Simulation summary

We ran LDA on InGaN2 in P3m1 and found that its unit-cell parameter a is 3.319 Å and its unit-cell parameter c is 16.35 Å. When Zr on the Nb site in NbPO5 in P4/nmm, tetragonal (1 in every 4 substituted) is calculated with GGA-PBEsol, the unit-cell parameter a is 6.500 Å, the unit-cell parameter c is 4.064 Å, the mean distance between the dopant and its 5 nearest neighbours is 2.036 Å and the relative change in volume per atom is 1.837 %. We ran GGA-PBEsol on Nb2CN (11-20) in P3m1, trigonal (8.1 Å slab) and found that its surface energy γ is 1.73 J/m². We ran LDA on a 2D form of ordered SnS0.5Se0.5 in Pmc2_1, orthorhombic (thickness of 2 layers) (remark: doubtful) and found that its EA is 3.86 eV. When Ge on the Al site in ScAlCl6 in R-3, rhombohedral (1 in every 4 substituted) is calculated with GGA-PBE, the net magnetic moment of the simulation cell (spin only) is 0.907 Bohr magnetons and the maximum spin magnetic moment on a single atom is 0.196 Bohr magnetons. We ran GGA-PBE on Co3Ir in P6_3/mmc, hexagonal and found that its atomic volume is 11.8 Å3/atom. When HfZrO4 in Pmmn is calculated with r²SCAN, the atomic volume is 11.1 Å3/atom. We ran GGA-PBEsol on ordered Mg0.6Zn0.4O (110) in I4/mmm, tetragonal (8.5 Å slab) and found that its VBM depth below vacuum is 4.76 eV. When ordered GaTe0.75S0.25 in Cm, monoclinic is calculated with MACE-MPA-0+D3(BJ) (machine-learned potential), the G_VRH is 19.28 GPa, the Young's modulus (Voigt–Reuss–Hill average) is 47.85 GPa, the maximum phonon frequency at Γ (simulation cell) is 263.1 1/cm and the polycrystalline Poisson's ratio ν (Hill average) is 0.241. When BaSe2 in C2/c, monoclinic is calculated with GGA-PBE (remark: doubtful), the average high-frequency dielectric constant is 8.410 and the isotropically averaged refractive index n(λ → ∞) is 2.900. When In3Ga2P4As (11-20) in R3m, rhombohedral (4.1 Å slab) is calculated with LDA (remark: doubtful: it includes the strain energy of another functional's geometry), the surface energy γ is 0.66 J/m². We ran GGA-PBEsol on Zn on the Ge site (site 2 of 2) in alpha-CaGe2 (1 in every 16 substituted) and found that its unit-cell parameter a is 4.021 Å, its unit-cell parameter c is 9.929 Å, its mean distance between the dopant and its 3 nearest neighbours is 2.414 Å and its relative change in volume per atom is 0.181 %. We ran GGA-PBEsol on TiNb2MnP2 in Pmn21 and found that its electronic DOS in a window of about ±0.4 eV centered on the Fermi energy is 0.617 states/eV per atom, its spin polarization ratio near the Fermi energy is -0.71 % and its maximum spin magnetic moment on a single atom is 1.737 Bohr magnetons. When Cd on the Zn site (site 3 of 6) in ZnS in Cm, monoclinic (1 in every 18 substituted) is calculated with GGA-PBE, the unit-cell parameter a is 6.699 Å, the cell length b is 3.867 Å, the unit-cell parameter c is 19.11 Å, the mean distance between the dopant and its 4 nearest neighbours is 2.526 Å and the relative change in volume per atom is 1.399 %. When PtNiGeSi (110) in P4mm, tetragonal (7.1 Å slab) is calculated with GGA-PBEsol, the workfunction is 4.95 eV. We ran revPBE+D3(BJ) on Au3CuSn4 (100) in C2/m, monoclinic (10.8 Å slab) and found that its electronic DOS in a window of about ±0.2 eV centered on the Fermi energy is 0.462 states/eV per atom. We ran GGA-PBE on the (100) surface of YSc2Al2N5 in C2/m (13.8 Å film) and found that its VBM depth below vacuum is 5.20 eV. We ran r²SCAN on Ti on the vanadium site in cubic Laves phase HfV2 (1 in every 16 substituted) and found that its substitution energy E_sub is 0.29 eV. We ran GGA-PBEsol on CoAgCu2Al6 (11-20) in P3m1, trigonal (4.1 Å slab) and found that its workfunction is 4.56 eV. When a neutral Ga vacancy (site 6 of 6) in Ga6N5As in P3m1 (36-atom cell) is calculated with GGA-PBEsol, the largest displacement magnitude among host-lattice atoms is 0.351 Å. We ran r²SCAN on OsCrSb3As in Pm, monoclinic and found that its net magnetic moment μ is 0.33 μ_B/atom. We ran GGA-PBE on Cu on the Zn site in ZnSiN2 in R3m, rhombohedral (-1% biaxial strain in the (0001) plane (indexed on the ordered cell), 1 in 7) and found that its unit-cell parameter a is 3.055 Å, its unit-cell parameter c is 15.78 Å, its mean distance between the dopant and its 4 nearest neighbours is 1.994 Å and its relative change in volume per atom is 0.120 %. We ran optB88-vdW on a neutral S vacancy (site 1 of 4) in TaWS4 in Cm, monoclinic (36 atoms/cell) and found that its electronic DOS in a window of about ±0.4 eV centered on the Fermi energy is 0.432 states/eV per atom. We ran WC on PdAsSe (110) in P2_13, cubic (4.3 Å slab) (remark: doubtful: the gap is so narrow that the bands may be crossed or inverted) and found that its calculated min. direct gap is 0.229 eV.